First-principles data

## cyclo[CH2CH2CHCHCH] adsorbed on Al-terminated γ-TiAl(110)
r2SCAN+rVV10//rev-vdW-DF2 results
remark: the same calculation in rev-vdW-DF2 missed its lab check; the slab's lower magnetic state isn't used
ΔE_f [CH4(g)/H2(g) reference]: 5.45 eV

## the gas-phase dissociative ionization e⁻ + WHF → WH⁺ + F + 2 e⁻
r2SCAN-D4//ωB97X-D3(BJ) results
remark: not checked against measurements
0 K thermochemical limit for the reaction: 13.88 eV

## sphalerite-structure Ga0.75Sc0.25N:Al (16.7 at.% of cations), cell and ions relaxed to zero stress, single Ga28Sc12Al8N48 SQS cell
HSE06 on r2SCAN+rVV10 geometries results
remark: not checked against measurements
relative energy with respect to the wurtzite phase: 59.7 meV per formula unit

## single W adatom on Mo(110) with Ni in a quarter of its top layer
transition-state theory on PBEsol with r2SCAN+rVV10's prefactor results
remark: not checked against measurements; the added element's arrangement is assumed; the prefactor is assumed, and may be tenfold off
rate per path of the adatom exchange mechanism with a surface-layer atom at 25 °C: 2.7e-07 s⁻¹
rate per path of the adatom exchange mechanism with a surface-layer atom at 100 °C: 0.0017 s⁻¹
rate per path of the adatom exchange mechanism with a surface-layer atom at 250 °C: 39 s⁻¹
rate per path of the adatom exchange mechanism with a surface-layer atom at 400 °C: 10000 s⁻¹

## the reaction CH2OH* → CH2* + OH* on Si-terminated MnP-type RhSi(011) (axes b < a < c)
r2SCAN+rVV10//rev-vdW-DF2 results
remark: not checked against measurements
energy of reaction with all species adsorbed separately: -1.32 eV

## gaseous SiMe3(tBu)⁺, doublet, cation of: (tert-butyl)trimethylsilane
ωB97X-D3(BJ) results
stockholder (Hirshfeld) charge on Si: 0.49 e
q_Hirshfeld per Me ligand: 0.02 e
Hirshfeld charge on the tert-butyl group: 0.46 e
unpaired spin population on silicon from Hirshfeld analysis: 0.19
unpaired spin population on each methyl ligand from Hirshfeld analysis: 0.03
Hirshfeld spin population on the tert-butyl ligand: 0.71

## AbA-BaB-stacked bilayer of Janus H-MoSTe (S-Mo-Te, bottom to top) on WSe2, bottom-up stacking notation, uppercase anions, strained into a commensurate 1×1 cell
rev-vdW-DF2 in Quantum ESPRESSO on VASP's geometries results
remark: not checked against measurements; a Janus layer's step is sensitive to this code's pseudopotentials
ΔV (top vacuum − bottom vacuum): 1320.9 mV

## gas-phase dissociative electron attachment e⁻ + GeMeCl → GeMe⁻ + Cl
B2GP-PLYP-D3(BJ)//ωB97X-D3(BJ) results
remark: not checked against measurements
0 K thermochemical limit for the reaction: 3.39 eV

## gaseous SiMe2(OSiH3), name: dimethyl(siloxo)silicon
ωB97M-V//ωB97X-D3(BJ) results
remark: not checked against measurements
vertical ionisation energy (VIE): 7.25 eV
first adiabatic ionization energy: 5.93 eV
vertical electron affinity EA_v: 0.51 eV
adiabatic EA: 1.27 eV
VDE of the anion: 1.92 eV

## Ge(100)-(2×1), with one OH and one H on each dimer, and every OH on the same side of the row, band of the rock of CH3 bonded to C (the 2nd highest in wavenumber of 3 such; 3 modes per cell) at the reacting site after the step O-H* + Hf(NEtMe)4 → O-Hf(NEtMe)3* + HNEtMe, 1.3 nm² cell
DFT-PBEsol results
remark: not checked against measurements; the product may have lower forms
infrared intensity I_⊥ (per cell, field perpendicular to the surface plane): 13 km/mol

## the gas-phase reaction IrCl(CO)3 → IrCl(CO)2 + CO
optB88-vdW//PBE0-D3(BJ) results
remark: not checked against measurements
298 K enthalpy of reaction: 139.7 kJ/mol

## gaseous Co(MeCp)(CO)2, name: dicarbonyl(methylcyclopentadienyl)cobalt
binary-encounter-Bethe (BEB) theory on Hartree-Fock orbitals with an ωB97M-V threshold results
remark: not checked against measurements; its ionization threshold is unsure; Hartree-Fock's electronic state may differ from DFT's
total electron-impact ionization cross section at 8 eV: 0.139 Å²
total electron-impact ionization cross section at 10 eV: 0.629 Å²
total electron-impact ionization cross section at 12 eV: 1.28 Å²
total electron-impact ionization cross section at 15 eV: 2.50 Å²
total electron-impact ionization cross section at 20 eV: 5.78 Å²
total electron-impact ionization cross section at 30 eV: 12.0 Å²

## the reaction BH2OC(CF3)(CHC(CF3)(O))* → BHOC(CF3)(CHC(CF3)(O))* + H* on Cu(111)
RPBE//rev-vdW-DF2 results
apparent activation barrier, referenced to the gas-phase reactant: 2.20 eV

## EuGe2-type barium disilicide, geometry optimized at the r²SCAN level
LAK + Boltzmann transport with a constant mean free path results
remark: not checked against measurements
transverse orbital magnetoresistance Δρ/ρ at Bλ = 100 T nm (averaged over three axes): 1.1 %
transverse orbital magnetoresistance Δρ/ρ at Bλ = 1000 T nm (averaged over three axes): 45 %
ordinary (orbital) longitudinal magnetoresistance averaged over three axes at a field–mean-free-path product of 100 T nm: 0.62 %
ordinary (orbital) longitudinal magnetoresistance averaged over three axes at a field–mean-free-path product of 1000 T nm: 21 %

## reactant complex of the gas-phase ligand exchange Cu(Me-amd) + Si2H6 → CuH + CH3NC(CH3)N(CH3)SiH2SiH3, singlet; Me-amd: N,N'-dimethylacetamidinate
r2SCAN-D4//ωB97X-D3(BJ) results
remark: not checked against measurements
ΔH_298 with respect to the isolated reactants: -155.7 kJ/mol

## the gas-phase dissociative ionization e⁻ + [GaH3]2 → GaH3⁺ (as loosely held pieces) + GaH3 + 2 e⁻
PBE0-D3(BJ)//ωB97X-D3(BJ) results
remark: not checked against measurements
0 K thermochemical limit for the reaction: 11.20 eV

## SO2 on fluorinated monoclinic HfO2(-111) with 18.3 F/nm², associative (non-dissociative) adsorption at 0.76 nm⁻²
r2SCAN+rVV10 results
remark: the surface is metastable, as it has a lower form; a bond of the surface opens
net Bader charge of the adsorbate: 0.05 e
vacuum level shift ΔE_vac due to adsorption: -0.53 eV

## vacancy-compensated Sc-doped Hf0.5Zr0.5O2 (monoclinic, P21/c) with 6.25% Sc on cation sites and 1.56% vacancies on O sites, coherent with the (111) plane of the polar phase at -1% biaxial strain, in its own most stable orientation, one SQS supercell (Hf15Zr15Sc2O63)
DFT (LDA) results
remark: not checked against measurements; the monoclinic phase is strongly distorted
relative energy (polar Pca2_1 film = 0): 35.8 meV per formula unit

## In-Ga-Zn oxide (amorphous, 3:1:2 metal atomic ratio), O atom (bonded to 2 In and 1 Ga; 3.59 Å from the defect) at interstitial H (charge +1; as a hydroxyl; nearest metals Zn at 2.3 Å, Ga at 2.4 Å, Zn at 2.7 Å, In at 2.8 Å and Ga at 2.9 Å)
DFT-r2SCAN results
remark: not checked against measurements; a learned potential made the glass; without the cell's charged background, about 0.2 eV higher per unit of positive charge; with the core hole its sign may differ
O 1s binding energy shift without final-state effects, relative to the O average in the defect-free film: 0.55 eV
defect-induced initial-state shift in the O 1s binding energy of the same atom: 0.04 eV

## In-Ga-Zn oxide (amorphous, 5:1:3 metal atomic ratio), O atom (bonded to 2 In, 1 Ga and 1 Zn; 3.52 Å from the defect) at interstitial H (charge +1; as a hydroxyl; nearest metals Zn at 2.4 Å, In at 2.7 Å, Ga at 2.8 Å, In at 2.8 Å and Zn at 3.0 Å)
HSE06 on r2SCAN geometries results
remark: such values missed their lab check; a learned potential made the glass
¹⁷O NMR quadrupolar coupling parameter C_Q: 3.78 MHz

## hexagonal wurtzite ZnO(0001) surface hydroxylated with 5.6 bridge-bonded OH per nm², reaction O-ZnEt* → O-ZnH* + CH2=CH2 (β-hydride elimination; following O-H* + ZnEt2 → O-ZnEt* + C2H6; the grafted Zn is bonded to one O and one OH of the surface), periodic surface cell, 1.08 nm²
r2SCAN+rVV10 results
remark: the polar slab has an unscreened field
TS distance between the Zn and H atoms that become bonded: 1.88 angstrom
TS bond length of the C–H bond that is cleaved: 1.62 angstrom
TS bond length of the Zn–C bond that is cleaved: 2.11 angstrom
lower bound on the TS imaginary frequency: 555 cm-1

## Ab Bc-stacked BN bilayer at 0° twist, strain: +2% biaxial, stacking order: bottom → top, anions: uppercase
HSE06 on r2SCAN+rVV10 geometries results
remark: not checked against measurements
calculated bandgap energy: 5.7 eV

## isolated neutral S–Ge diatomic system, spin-polarized (unrestricted), lowest state found
scalar-relativistic r2SCAN results
2M_S at R = 0.2 Å: 2
2M_S at R = 0.25 Å: 2
2M_S at R = 0.3 Å: 0.00
2M_S at R = 0.35 Å: 2
2M_S at R = 0.4 Å: 2
2M_S at R = 0.45 Å: 2

## intralayer Mo interstitial in free-standing monolayer 2H-MoTe2
r2SCAN+rVV10 results
remark: not checked against measurements
binding energy of the free neutral atom to the sheet (positive if bound): 3.86 eV

## cyclo[CCHCH2CHCHCHCH2CH]* → cyclo[CCCH2CHCHCHCH2CH]* + H* on Rh(111)
optB88-vdW//rev-vdW-DF2 results
remark: the same calculation in rev-vdW-DF2 missed its lab check
activation barrier relative to the adsorbed reactant: 0.51 eV

## NiSi2 (nickel disilicide) in Fm-3m, 1/2[1-10](111) slip, interplanar spacing 1.55 Å at the slip plane
LDA on r2SCAN geometries results
remark: not checked against measurements
unstable stacking energy, atoms relaxed only perpendicular to the fault plane: 1106 mJ/m²

## Hf(NMe2)4 adsorbed on bare TiN(111), ending in Ti, coverage 0.68 per nm², reacted: split into HfC8H23N4 (on Ti) and H (on Ti), 2 C-H bonds opened and 1 Hf-H bond formed
r2SCAN+rVV10 results
remark: this method missed its lab check; the slab's magnetism is unchecked; the slab's magnetism is probably much exaggerated; other products may be lower
reactive adsorption energy from the gas (negative if exothermic): -6.86 eV

## aqueous cleavage of the Si-N bond of Si(OH)3-NH2 (a cluster model of silicon nitride) by water (helped by acetic acid), 3 additional explicit water molecules, 1 M etchant, associative mechanism
LC-ωPBE-D3(BJ)/SMD//B3LYP-D4 results
remark: this method missed its lab check; ωB97M-V's Si-N barriers are far below those from measured etch rates
Gibbs energy of activation at 25 °C taken as the largest increase from the reactants or any preceding minimum: 18.6 kJ/mol
log10 of the pseudo-first-order Eyring rate constant per bond in s⁻¹ at 25 °C and 1 mol/L etchant: 9.5

## gas-phase bond fission of O2CH yielding CO2 + H, parent molecule: the neutral radical of the formato ligand
B2GP-PLYP-D3(BJ)//ωB97X-D3(BJ) results
remark: not checked against measurements
D_0: -0.77 eV

## amorphous SiO2 with a surface OH density of 4.1 nm⁻², band of the Si-O stretch of OH bonded to Si (mixed with the motion of the slab's own bonds; the higher in wavenumber of 2 such; one mode per cell) at the reacting site before the step O-H* + SiMe3Cl → O-SiMe2Cl* + CH4, supercell cross-section 1.5 nm²
rev-vdW-DF2 results
remark: one small patch, and a learned potential made the glass
average interatomic distance in the bonds that stretch: 1.634 angstrom

## reduced-density amorphous InGaZnO4 (ρ = 5.24 g cm⁻³), O atom (bonded to 1 In and 3 Zn at 1.93 to 2.31 Å), defect-free quenched configuration #8
DFT-r2SCAN results
remark: such values missed their lab check; a learned potential made the glass
¹⁷O NMR quadrupolar coupling parameter C_Q: 1.69 MHz
quadrupolar asymmetry parameter η_Q: 0.62

## interstitial O in amorphous In-Ga-Zn oxide (In:Ga:Zn = 3:2:1), at a site where it rests at charge 0 as a peroxide ion, with O bonded to In at 2.13 Å, and O bonded to In at 2.26 Å, In at 2.36 Å, In at 2.37 Å
HSE06 (relaxed in HSE06) results
remark: a learned potential made the glass; not checked against measurements, and a related check on crystals missed; one site in one model
U_eff: -1.47 eV